According to vdW-DF-cx, BaHfO₆PbSn in P4/mmm (2:2 superlattice) (remark: doubtful: it includes the strain energy of another functional's geometry) has a ΔEf of -2.56 eV/atom. According to DFT-PBEsol, Co₃GeSi in P6̄m2 (3:3 superlattice) has an average DOS within approximately ±0.4 eV of the Fermi level of 1.017 states/eV per atom, a DOS spin polarization near EF of -33.16 % and a largest local spin magnetic moment μ_spin of 0.762 μ_B. At the DFT-r2SCAN level, Al₂As₂InP in P3m1 shows a computed VBM–CBM gap of 1.82 eV. According to MS2, a sheet of CoTe2 (two layers, turned 180°, Te over Te) has an average DOS within approximately ±0.2 eV of the Fermi level of 0.433 states/eV per atom. At the DFT-PBEsol level, SSe₂Sn₄Te in P4/mmm (2:2 superlattice) shows a ΔEf of -0.42 eV/atom. At the DFT-PBEsol level, N₂TaTi in P6̄m2 (remark: doubtful: it includes the strain energy of another functional's geometry) shows a ΔEf of -1.55 eV/atom. According to MACE-MPA-0 (machine-learned potential), LaMgO₄Sc in I4mm (1:1 superlattice) has a highest Γ-point phonon frequency of the simulation cell of 753.4 1/cm. According to LDA+SOC, an isolated sheet of GaS (gallium(II) sulfide) (bilayer, one layer rotated by 180°, S directly above Ga) has an E_vac − E_CBM of 4.19 eV.